Simulation summary

Compound, Symmetry, System, Theory, Remark, net unpaired spin inside the atomic Voronoi polyhedron [electrons]
monoclinic HfO2, P21/c, "Si on Hf's site next to Y on Hf's site, charge 0, spin 1/2, about C1 symmetry, nucleus: Si with 5 O at 1.67 to 1.84 Å, part of the defect, 2.95 Å from the atom with the most spin", DD-PBE0 on HSE06 geometries, "a lower, rearranged state exists", -0.004
silicon, -, "platinum–sodium complex (Pt_Si–Na_i), charge 0, spin 1/2, about C1 symmetry, nucleus: Si with 4 Si at 2.35 to 2.36 Å, 5.93 Å from the atom with the most spin", PBEsol on HSE06 geometries, the ground state is unsure, 0.026